Formula; Case; Functional; Remark; Result
the reaction RhH(PF3)4* → Rh(PF3)4* + H* on Rh(111) precovered with 1.9 PF3 per nm²; 1.57 nm² cell; harmonic transition-state theory on RPBE//rev-vdW-DF2; "may be too fast, as any rise to the separated fragments isn't counted; the reactant is unbound in this method, so this means little"; "decadic logarithm of the forward rate coefficient in s⁻¹ at 200 °C 11.7; decadic logarithm of the forward rate coefficient in s⁻¹ at 300 °C 11.9; decadic logarithm of the forward rate coefficient in s⁻¹ at 400 °C 12.1"
splitting of an acac ligand from adsorbed Ir(acac)3, giving adsorbed Ir(acac)2 and co-adsorbed acac, on the iridium (111) surface precovered with 1.9 acac per square nanometre; 1.61 nm² cell, acac: acetylacetonate; harmonic transition-state theory on optB88-vdW//rev-vdW-DF2; "the same calculation in rev-vdW-DF2 missed its lab check on clean surfaces' barriers; an adsorbed state may be short-lived; the barrier may be too high, as the path starts above the reactants' lowest state; DFT didn't follow the whole path; may be too fast, as any rise to the separated fragments isn't counted"; "decadic logarithm of the forward rate coefficient in s⁻¹ at 200 °C -13.5; decadic logarithm of the forward rate coefficient in s⁻¹ at 300 °C -9.5; decadic logarithm of the forward rate coefficient in s⁻¹ at 400 °C -6.7"
the reaction RuO3(OH)* → RuO4* + H* on Al/Ru-terminated RuAl(110); -; harmonic transition-state theory on RPBE//rev-vdW-DF2; -; "decadic logarithm of the forward rate coefficient in s⁻¹ at 200 °C 1.4; decadic logarithm of the forward rate coefficient in s⁻¹ at 300 °C 3.4; decadic logarithm of the forward rate coefficient in s⁻¹ at 400 °C 4.8; log₁₀(k_−1/s⁻¹), reverse step, per site with θ = 1 for each reacting adsorbate, T = 300 °C 0.7"
the reaction Al(CH3)2Cl* → Al(CH3)Cl* + CH3* on Al/Ni-terminated NiAl(110) precovered with 2.4 acac per nm²; 1.64 nm² cell, acac: acetylacetonate; harmonic transition-state theory on optB88-vdW//rev-vdW-DF2; "the same calculation in rev-vdW-DF2 missed its lab check on clean surfaces' barriers; the saddle has no imaginary mode on a rigid slab; may be too fast, as any rise to the separated fragments isn't counted"; "decadic logarithm of the forward rate coefficient in s⁻¹ at 200 °C 6.6; decadic logarithm of the forward rate coefficient in s⁻¹ at 300 °C 7.6; decadic logarithm of the forward rate coefficient in s⁻¹ at 400 °C 8.3; log10 of the reactive sticking probability at 300 °C, assuming no blocking by the layer -0.5"
the reaction Mo(HBr)(NH)Br3* → Mo(NH)Br3* + HBr* on Mo/N-terminated β-Mo2N(001); -; harmonic transition-state theory on r²SCAN+rVV10//rev-vdW-DF2; the same calculation in rev-vdW-DF2 missed its lab check on barriers; "decadic logarithm of the forward rate coefficient in s⁻¹ at 200 °C 4.8; decadic logarithm of the forward rate coefficient in s⁻¹ at 300 °C 6.3; decadic logarithm of the forward rate coefficient in s⁻¹ at 400 °C 7.4"
the reaction HCHO* → HCO* + H* on Ru(0001) precovered with 3.1 Me-amd per nm²; 1.59 nm² cell, Me-amd: N,N'-dimethylacetamidinate; harmonic transition-state theory on r²SCAN+rVV10//rev-vdW-DF2; the same calculation in rev-vdW-DF2 missed its lab check on clean surfaces' barriers; "decadic logarithm of the forward rate coefficient in s⁻¹ at 200 °C 12.6; decadic logarithm of the forward rate coefficient in s⁻¹ at 300 °C 12.7; decadic logarithm of the forward rate coefficient in s⁻¹ at 400 °C 12.8"
MoO(CH₂CHCH₂)* → Mo(CH₂CHCH₂)* + O* on Mo(111); -; harmonic transition-state theory on rev-vdW-DF2; this method missed its lab check on barriers; "decadic logarithm of the forward rate coefficient in s⁻¹ at 200 °C 5.3; decadic logarithm of the forward rate coefficient in s⁻¹ at 300 °C 6.8; decadic logarithm of the forward rate coefficient in s⁻¹ at 400 °C 7.8; log₁₀(k_−1/s⁻¹), reverse step, per site with θ = 1 for each reacting adsorbate, T = 300 °C 7.8"
cleavage of Al(CH₃)F* into Al(CH₃)* + F* on a D0₂₃ ZrAl₃(110) slab terminated by Al; -; harmonic transition-state theory on r²SCAN+rVV10//rev-vdW-DF2; the same calculation in rev-vdW-DF2 missed its lab check on barriers; "decadic logarithm of the forward rate coefficient in s⁻¹ at 200 °C 7.9; decadic logarithm of the forward rate coefficient in s⁻¹ at 300 °C 8.8; decadic logarithm of the forward rate coefficient in s⁻¹ at 400 °C 9.5; log₁₀(k_−1/s⁻¹), reverse step, per site with θ = 1 for each reacting adsorbate, T = 300 °C 9.6"
reaction CHNH₂* → NH₂* + CH* on Al/Cu-terminated η2-CuAl(001) (axes b < c < a); -; harmonic transition-state theory on r²SCAN+rVV10//rev-vdW-DF2; the same calculation in rev-vdW-DF2 missed its lab check on barriers; "decadic logarithm of the forward rate coefficient in s⁻¹ at 200 °C 3.8; decadic logarithm of the forward rate coefficient in s⁻¹ at 300 °C 5.6; decadic logarithm of the forward rate coefficient in s⁻¹ at 400 °C 6.9; log₁₀(k_−1/s⁻¹), reverse step, per site with θ = 1 for each reacting adsorbate, T = 300 °C -3.5"
AlH(CH₃)₂I* → AlH(CH₃)₂* + I* on Al/Cu-terminated θ-CuAl₂(101); -; harmonic transition-state theory on optB88-vdW//rev-vdW-DF2; "the same calculation in rev-vdW-DF2 missed its lab check on barriers; a bond is so stretched that an adsorbate may be little more than its pieces; the barrier may be far too high, as the path may not begin at the reactant's lowest pose"; "decadic logarithm of the forward rate coefficient in s⁻¹ at 200 °C 9.1; decadic logarithm of the forward rate coefficient in s⁻¹ at 300 °C 9.7; decadic logarithm of the forward rate coefficient in s⁻¹ at 400 °C 10.2"